a-InGaZnO4 at a low density of 5.53 g/cm³, In atom (bonded to 5 O; 2.58 Å from the defect) at interstitial H (charge +1; as a hydroxyl; nearest metals In at 2.6 Å, In at 2.6 Å, In at 2.7 Å, Ga at 2.8 Å and Ga at 2.8 Å) | LAK on r2SCAN geometries (remark: such values missed their lab check, which had only other elements; a learned potential made the glass; includes a lasting rearrangement of the glass) | C_Q(¹¹⁵In): 318 MHz